DFT results

| Crystal | Theory | Result |
|---|---|---|
| Cmcm CaAg(010) on F-43m SiC(110) | r²SCAN+rVV10 | shortest interatomic distance across the interface 2.32 angstrom; interfacial dipole -2.55 eV |
| SiO2(110) [I-42d] with a RbHoO2(10-14) overlayer | r²SCAN+rVV10 | shortest interatomic distance across the interface 1.60 angstrom |